Calculated properties

NbMo5 [Cmmm], +2% biaxial strain in the (001) plane by PBEsol -> electronic density of states near the Fermi level (within about 0.2 eV) 0.542 states/eV per atom, strain energy 15.00 meV/atom, half-trace of the in-plane stress tensor (compression negative) 7.599 GPa
SnGeSSe [Pm] by HSE06@PBE -> computed lowest direct bandgap 1.386 eV
scheelite NbLaO4 by PBE -> a-axis lattice constant 5.429 Å, cell length c 11.72 Å, theoretical density 5.686 g cm⁻³, average nearest-neighbor distance ⟨dNN⟩ 1.982 Å, shortest bond length from O to its first coordination sphere 1.875 Å, longest O–neighbour distance in the first coordination sphere 1.875 Å [lab value: NbLaO4 (monoclinic, C2/c): density = 5.906 g/cm³ (powder, X-ray density, XRD unit cell)]
CuLiCl2 [R-3m, rhombohedral] by LDA -> computed lowest direct bandgap 1.992 eV
Al4AsSb3 [R3m, rhombohedral], (0001) biaxial strain, ε = +2% by PBEsol (remark: without LO-TO splitting) -> top zone-centre optical mode 347 cm⁻¹
skutterudite IrSb3, uniaxially strained by -2.4% along [111], zero transverse strain by r2SCAN -> strain energy 8.872 meV/atom, σ (uniaxial, tension positive) -4.747 GPa
W2GaCuO8 [P2, monoclinic], (001) biaxial strain, ε = -4.5% by MACE-MPA-0 (machine-learned potential) -> average volume per atom 10.9 Å³/atom
MoSSe [P-6m2, hexagonal] by GFN1-xTB (tight binding) (remark: doubtful: it relaxed to a cell whose proportions differ from the given one's by over 8%) -> conduction-band effective mass 0.81 mₑ